{"formula": "Au2 Pt1", "sg": "Immm", "case": "with the lattice vectors of Rh2Pt", "xc": "HISS", "remark": "without LO-TO splitting", "highest Γ-point phonon frequency [cm-1]": 211}
{"formula": "N6 Ta1 W5", "sg": "P3m1", "xc": "GGA-PBEsol", "remark": "doubtful", "bulk resistivity at room temperature [micro-ohm cm]": 132.3}